CH$_3$ adsorbed on Si-terminated MnP-type RhSi(011) (axes b < a < c) precovered with 13.9 F per nm² (1.58 nm² cell) was studied in rev-vdW-DF2 (remark: the surface itself rearranges; the layer rearranges into a lower form than its reference; the layer has a lower arrangement that the search missed; the search may have missed a lower arrangement of the layer; may include a further rebuilding of the surface; the layer is metastable), where its shortest C-Si distance (adsorbate C, surface Si) equals 1.86 angstrom and its internal C-H bond length of the adsorbate equals 1.10 angstrom.
cyclo[C(CHCH3)CHCHCHCH] adsorbed on Ru/Si-terminated CsCl-type RuSi(110) precovered with 12.3 Si per nm² (0.97 nm² cell) was studied in rev-vdW-DF2, where its shortest C-Si distance (adsorbate C, surface Si) equals 1.93 angstrom and its maximum C–C bond distance in the adsorbate equals 1.54 angstrom.
EtCpH adsorbed on Ni/Si-terminated NiSi(111) precovered with 1.9 (EtCp) per nm² (1.54 nm² cell, EtCpH: 1-ethylcyclopentadiene) was studied in rev-vdW-DF2, where its shortest C-Si distance (adsorbate C, surface Si) equals 1.90 angstrom, its shortest C-Ni distance (adsorbate C, surface Ni) equals 2.10 angstrom and its maximum C–C bond distance in the adsorbate equals 1.54 angstrom.
cyclo[CCHCHCHCH] adsorbed on Si-terminated PtSi(011) (axes b < a < c) precovered with 15.8 Si per nm² (1.58 nm² cell) was studied in rev-vdW-DF2 (remark: the surface itself rearranges; the search may have missed a lower arrangement of the layer), where its shortest C-Si distance (adsorbate C, surface Si) equals 1.85 angstrom, its maximum C–C bond distance in the adsorbate equals 1.50 angstrom and its longest intra-adsorbate C-H bond length equals 1.10 angstrom.